Computed values

Q: What does transition-state theory on optB88-vdW//r2SCAN+rVV10 give for RuO4 adsorbed on a full inhibitor layer of butyltrihydroxysilane (bound by Si(nBu)(OH)3 + NH2* → SiC4H11O3* + NH3; 3.4 per nm²) on amorphous Si3N4 film surface with NH2 and NH site densities of 4.3 and 4.3 nm⁻², respectively (cell footprint 1.16 nm²) (remark: not checked against measurements; one patch of a glass that a learned potential made; the slab has a lower form; with estimated vibrations)?
A: The Arrhenius activation energy of molecular desorption (250 °C) is 0.42 eV, the log10 of the rate constant of molecular desorption in s⁻¹ (150 °C) is 10.4, the log10 of the rate constant of molecular desorption in s⁻¹ (250 °C) is 11.4 and the log10 of the rate constant of molecular desorption in s⁻¹ (350 °C) is 12.0.